Computed values

Crystal	Symmetry	Method	Result
PoS2	C2/m, no. 12	r2SCAN shifted to the HSE06 gap + SOC	refractive index at 589 nm in a direction 13° from the a axis 3.21; refractive index along the b axis at 589 nm 5.20; refractive index n for 589 nm light polarised at 11° to the c axis 5.80
Nd2ZnMnO6	C2/m, no. 12	r2SCAN+U shifted to the HSE06 gap	refractive index at 589 nm in a direction 38° from the a axis 2.35; index of refraction at 589 nm along a principal axis tilted 12° from b 2.36; real part of the refractive index for E ∥ c at 589 nm 2.41